Calculated properties

| Formula | Symmetry | Case | Functional | Ionization potential [eV] |
|---|---|---|---|---|
| Ba4HfO12Ti3 | I4mm | (110) slab, terminated by half a plane of O, with Ba2HfTiO2 beneath, from the bulk band edges | HSE06 | 7.60 |
| Cl7Ga2In | Pna2_1 | (001) slab, Cl-terminated, with Cl beneath, from the bulk band edges | HSE06 | 7.88 |